Simulation summary

1. InGaZnO4 (P2/m), Mn on Ga's site, Ga and Zn ordered in rows, charge 0, spin 2, about Cs symmetry, nucleus: Zn with 4 O at 1.97 to 2.03 Å, 3.13 Å from the atom with the most spin, mean of 2 alike: r²SCAN on HSE06 geometries (remark: the isotropic part lacks core polarization) ⁶⁷Zn isotropic hyperfine interaction A_iso 2.40 MHz, ⁶⁷Zn anisotropic hyperfine constant b (A∥ = a + 2b) 0.17 MHz
2. OH-covered monoclinic HfO₂(1̄11) (2.3 terminal OH nm⁻², 2.3 bridging OH nm⁻²), band of the rock of CH3 bonded to Si (mixed with the antisymmetric Si-C stretch of CH3 bonded to Si; the 3rd highest in wavenumber of 3 such; 3 modes per cell) at the reacting site after the step O-H* + SiMe3Cl → O-SiMe3* + HCl, computational cell 1.3 nm² in area: DFT-PBEsol (remark: not checked against measurements; the product may have lower forms) IR intensity per cell with the field normal to the surface 0.1 km/mol